{"formula": "Hf4PtS10", "sg": "C2/m", "case": "sheet, 1 layer", "xc": "N12-SX", "theoretical E_g [eV]": 2.23}
{"formula": "CaMg4Pd2(001)", "sg": "P42/mnm", "case": "film thickness 6.6 Å", "xc": "DFT (PBEsol)", "theoretical E_g [eV]": 0.00}
{"formula": "Ba2AgSbO6", "sg": "I4/m", "xc": "DD-r2SCANH", "theoretical E_g [eV]": 1.92}
{"formula": "NbAu4", "sg": "I4/m", "xc": "hybrid DFT (HSE06)", "theoretical E_g [eV]": 0.00}
{"formula": "Zr4NbGa3(101)", "sg": "I4/mcm", "case": "film thickness 11.7 Å", "xc": "hybrid DFT (HSE06)", "theoretical E_g [eV]": 0.00}
{"formula": "ordered Cd0.6Hg0.4Se0.4Te0.6", "sg": "Cm", "xc": "DFT (r2SCAN)", "theoretical E_g [eV]": 0.30}
{"formula": "Cd3Zn3S4Se2", "sg": "C2", "xc": "HSE12", "theoretical E_g [eV]": 2.60}
{"formula": "Sr2TeH2(100)", "sg": "I4/mmm", "case": "film thickness 12.3 Å", "xc": "DFT (PBEsol)", "theoretical E_g [eV]": 0.26}
{"formula": "ordered K0.5Na0.5LaSn2O6", "sg": "I4/mmm", "xc": "HSE06@PBE", "theoretical E_g [eV]": 3.25}
{"formula": "2H-stannic sulfide", "case": "nanosheet, 5L", "xc": "PBEsol+D3(BJ)", "theoretical E_g [eV]": 1.44, "expt.": "SnS2 (P-3m1): band gap 2.27 eV (monolayer)"}
{"formula": "ordered TiIn0.8Al0.2", "sg": "P4/mmm", "xc": "hybrid DFT (HSE06)", "theoretical E_g [eV]": 0.00}
{"formula": "GdAlH6", "sg": "R-3m", "xc": "hybrid DFT (HSE06)", "theoretical E_g [eV]": 2.74}
{"formula": "LaY4", "sg": "R-3m", "xc": "hybrid DFT (HSE06)", "theoretical E_g [eV]": 0.00}
{"formula": "MnFePt2Ni8", "sg": "C2/m", "xc": "hybrid DFT (HSE06)", "theoretical E_g [eV]": 0.00}
{"formula": "cadmium metatantalate (CdTa2O6)", "sg": "C2/m", "xc": "MS2", "theoretical E_g [eV]": 4.00}
{"formula": "ordered CsCuCdSe1.5S0.5", "sg": "Cm", "xc": "DFT-LDA", "theoretical E_g [eV]": 1.66}